Calculated properties

transition-state theory on r2SCAN+rVV10 (no better than guessing on published processes) gives the initial uptake of bis(ethylcyclopentadienyl)ruthenium after the inhibitor (tert-butyl)(dimethylamino)dimethylsilane (100 Pa; a layer with a one-molecule gap in each cell wherever it stays, which leaves SiOCH with none) on bare Cu(111) versus methylated amorphous SiO2 (a model of SiOCH), with 2.8 Si-CH3 and 1.4 OH per nm² (precursor at 10 Pa) (remark: this method missed its lab check on sticking probabilities; first steps on ideal surfaces, not a film's selectivity; one patch of a glass that a learned potential made; the slab may have a lower form; this approach missed its lab check on selectivity; uptake on Cu(111) may be too high; uptake on SiOCH may be too high) a log10 of the uptake rate on Cu(111) over that on SiOCH (250 °C) of 15.8 and a log10 of the uptake rate on Cu(111) over that on SiOCH (350 °C) of 12.6.